Calculated properties

Cd$_3$S$_2$Se (P3m1, No. 156), -1% uniaxial strain along [0001] by PBEsol → mean transverse strain 0.314 %
3R-MoS$_2$ (R3m, No. 160), +3.6% uniaxial strain along [11-20] by PBE+D3(BJ) → mean transverse strain -0.838 %
α-MoSi$_2$ (I4/mmm, No. 139), -1.2% uniaxial strain along [001] by PBE → mean transverse strain 0.215 %
Mn$_2$Pd$_3$Ag$_3$ intermetallic (I4mm, No. 107), +0.75% uniaxial strain along [001] by PBE → mean transverse strain -0.287 %
ordered Mg$_{0.5}$Zn$_{0.5}$Se (P3m1, No. 156), +2.25% uniaxial strain along [11-20] by PBE → mean transverse strain -0.723 %
sodium strontium vanadium oxide (Na$_2$SrV$_4$O$_{12}$) (P4/nbm, No. 125), +3% uniaxial strain along [110] by PBEsol → mean transverse strain -0.900 %
AgCuIn4 (I422), +3% uniaxial strain along [001] by r2SCAN → mean transverse strain -1.148 %
strontium titanium tin oxide (Sr$_2$TiSnO$_6$) (I4/m, No. 87), +1.5% uniaxial strain along [001] by PBEsol → mean transverse strain -0.444 %
AlBSb$_2$ (P$\bar{4}$m2, No. 115), +1.2% uniaxial strain along [110] by PBE → mean transverse strain -0.354 %
defect chalcopyrite Al$_2$Se$_4$Zn, -1% uniaxial strain along [001] by PBE → mean transverse strain 0.361 %
palladium selenide (Pd$_4$Se) (P$\bar{4}$2$_1$c, No. 114), +0.5% uniaxial strain along [001] by r2SCAN → mean transverse strain -0.203 %
ordered AlAs$_{0.125}$P$_{0.375}$Sb$_{0.5}$ (R3m, No. 160), +2% uniaxial strain along [11-20] by PBEsol → mean transverse strain -0.517 %
FeCo$_3$PtNi$_3$ intermetallic (P$\bar{4}$m2, No. 115), -0.8% uniaxial strain along [001] by PBEsol → mean transverse strain 0.311 %
GeMg$_2$O$_4$ (P$\bar{3}$m1, No. 164), -0.8% uniaxial strain along [11-20] by r2SCAN → mean transverse strain 0.191 %
NbS$_2$Te$_2$W (P3m1, No. 156), +1% uniaxial strain along [1-100] by PBE+D3(BJ) → mean transverse strain -0.193 %
lanthanum yttrium lutetium oxide (La$_2$YLuO$_6$) (P3m1, No. 156), +1% uniaxial strain along [11-20] by PBE → mean transverse strain -0.443 %